Calculated properties

## orthorhombic Ta₃Ni₄Si₄ [Immm, #71]
PBE results
volume: 13 Å³ per atom